Calculated properties

formula; symmetry; system; method; remark; result; experimental value
monoclinic Pt4Ni3Al2; C2/m; Co replacing Pt (next to 4 Al, 4 Ni and 4 Pt), 1 in 16; r²SCAN; doubtful: the cells may be in different spin or electronic states, so their differences needn't come from the stated change; energy of substitution 0.40 eV; -
tetragonal SrAg3Ga; I4mm; -; MACE-MPA-0 (machine-learned potential); doubtful: it relaxed to a cell whose proportions differ from the given one's by over 8%; lowest zone-center optical phonon frequency (negative if imaginary) 39.62 cm-1; -
LaO2; C2/m; (010) surface, 10.2 Å film; HSE06; -; E_vac − E_CBM 0.78 eV; -
orthorhombic Ni3Al (trinickel aluminide); Pmmn; (100) facet, 4.0 Å film; PBEsol; -; surface formation energy 2.15 J/m2; -
TbCo2B2; I4/mmm; (100) surface, 3.5 Å film; PBEsol; not the ground state; WF 3.31 eV; -
orthorhombic WSTe; Imm2; -; HISS; -; "calculated E_g (direct) 1.639 eV; harmonic mean of the directional hole effective masses 0.926 m_0"; -
monoclinic In4AsSb3; C2/m; (010) facet, 10.4 Å film; BEEF-vdW; -; WF 4.62 eV; -
trigonal Cs2IrPdO6; P-3m1; neutral native Pd interstitial, 30-atom cell; mTASK; not the ground state; "total spin moment per cell 8.995 μB; max. atomic spin moment m_s 1.410 μB"; -
tetragonal Hf2NbGa; P4/mmm; (110) facet, 12.1 Å film; WC; -; WF 4.39 eV; -
monoclinic In5N2PAs2; Cm; neutral As-site vacancy (site 1 of 2), 30-atom cell, from the pure elements; PBEsol; -; formation energy E_f 0.73 eV; -
orthorhombic ZrP2O7 (zirconium pyrophosphate); Pnnm; (001) facet, 5.4 Å film; r2SCAN+rVV10; -; E_vac − E_CBM 4.70 eV; -
tetragonal Zr5Fe4Rh; P4/mmm; (101) facet, 6.2 Å film; r²SCAN; -; "density of states N(E) averaged over approximately E_F ± 0.2 eV 0.776 states/eV per atom; spin polarization P close to the Fermi level -24.69 %; max. atomic spin moment m_s 2.619 μB"; -
HfTaS2Se2; P3m1; P substituting for S (next to 3 Hf), 1 in 8; HSE06+D3(BJ); -; density of states N(E) averaged over approximately E_F ± 0.4 eV 0.284 states/eV per atom; -
Ru5Pt4; I4/mmm; (001) surface, 3.8 Å film; r2SCAN+SOC; -; density of states N(E) averaged over approximately E_F ± 0.2 eV 1.250 states/eV per atom; -
hexagonal Sr3InO; P63/mmc; -; PBEsol; -; "density of states N(E) averaged over approximately E_F ± 0.2 eV 0.766 states/eV per atom; G_H 10.53 GPa; Young's modulus (Voigt–Reuss–Hill average) 28.63 GPa; elastic stiffness coefficient c11 67.10 GPa; elastic stiffness coefficient c12 23.97 GPa; elastic stiffness coefficient c13 9.87 GPa"; -
monoclinic MoSi3C4; Cm; -; PET-OMat-S (machine-learned potential); -; formation enthalpy 0.12 eV atom⁻¹; -
ZrTiNi2Ge2; R3m; (11-20) surface, 8.1 Å film; PBEsol; doubtful: the gap is so narrow that the bands may be crossed or inverted; calculated E_g 0.02 eV; -
D022 VPt3; I4/mmm; -; PBEsol; -; "density of states N(E) averaged over approximately E_F ± 0.4 eV 0.950 states/eV per atom; spin polarization P close to the Fermi level 16.70 %; max. atomic spin moment m_s 0.504 μB"; VPt3 (phase not stated): ordered moment = 1 μB (for V, 1.7 K, atomically ordered)
trigonal ZrTa2SiC4; P3m1; -; PBEsol; -; lowest zone-center optical phonon frequency (negative if imaginary) 61.14 cm-1; -
trigonal Bi2Te; P-3m1; Sn replacing Bi (site 2 of 3), 1 in 24; LAK; doubtful: it includes the strain energy of another functional's geometry; energy of substitution -0.15 eV; -
Cu2Al; -; film with its surfaces parallel to the (001) planes, about 11 Å thick, with Ag for the outermost Al; PBEsol; -; WF 4.45 eV; -
Mg5La6Ag; Cmmm; (100) surface, 8.2 Å film; PBEsol; -; density of states N(E) averaged over approximately E_F ± 0.2 eV 1.153 states/eV per atom; -
tetragonal Ti3Ru2; P4/mmm; (110) facet, 4.3 Å film; PBEsol; -; density of states N(E) averaged over approximately E_F ± 0.2 eV 0.832 states/eV per atom; -
cubic WAu; Pm-3m; -; PBEsol; -; V/N 16.4 Å3/atom; -
rhombohedral Y2Co3Ge; R-3m; neutral Co-on-Y antisite, 24-atom cell; PBEsol; doubtful: the cells may be in different spin or electronic states, so their differences needn't come from the stated change; density of states N(E) averaged over approximately E_F ± 0.4 eV 1.193 states/eV per atom; -
monoclinic Pb5Sn3SSe7; Pm; neutral native Sn interstitial, 32-atom cell, from the pure elements; HSE06; doubtful: it includes the strain energy of another functional's geometry; formation energy E_f 2.48 eV; -
monoclinic Cd5HgS6; P2; N replacing S (next to 4 Cd), 1 in 12; PET-OMat-S (machine-learned potential); -; energy of substitution 3.47 eV; -
cubic perovskite BaMoO3; -; Cs replacing Ba, 1 in 8; r²SCAN; doubtful; energy of substitution 2.96 eV; -
cubic PtS2 (platinum disulfide); Fd-3m; neutral S-site vacancy, 24-atom cell; HSE06; -; "average outward displacement of the defect's nearest neighbors -0.023 angstrom; maximum host-atom displacement Δr_max 0.068 angstrom"; -
trigonal TaNbW4; P-3m1; (11-20) facet, 9.0 Å film; HSE06; -; calculated E_g 0.00 eV; -
rhombohedral CuGeAsSe; R3m; (11-20) facet, 5.9 Å film; r2SCAN+SOC; -; WF 5.29 eV; -
CrPtNi3; C2/m; (100) surface, 6.3 Å film; PBEsol; doubtful; density of states N(E) averaged over approximately E_F ± 0.2 eV 1.467 states/eV per atom; -